First-principles data

According to r2SCAN+rVV10, ordered Ga0.25Al0.25In0.5As0.5P0.25Sb0.25 in Pm, monoclinic (remark: doubtful: it includes the strain energy of another functional's geometry) has a heat of formation of -0.32 eV/atom. At the DFT (PBEsol) level, GaAl<sub>2</sub>BAs<sub>4</sub> in R3m, rhombohedral shows a heat of formation of -0.15 eV/atom. At the HSE06 hybrid DFT level, ScTiRe<sub>4</sub> in F-43m, cubic (remark: doubtful: it includes the strain energy of another functional's geometry) shows a heat of formation of -0.30 eV/atom. According to r2SCAN meta-GGA, LiCd<sub>2</sub>InS<sub>4</sub> in I-42m, tetragonal has a heat of formation of -0.99 eV/atom. According to mBEEF, Zr<sub>6</sub>PdSi<sub>2</sub> in P-62m, hexagonal has a heat of formation of -0.62 eV/atom. At the optB88-vdW level, LaSn<sub>2</sub> in Fd-3m, cubic shows a heat of formation of -0.42 eV/atom. According to PET-OMAD-S (machine-learned potential), Mg<sub>5</sub>Se<sub>2</sub>Te<sub>3</sub> in I-4m2, tetragonal has a heat of formation of -0.97 eV/atom. At the AM05 level, Mg<sub>2</sub>NbPd<sub>3</sub> in P4/mmm, tetragonal shows a heat of formation of -0.54 eV/atom.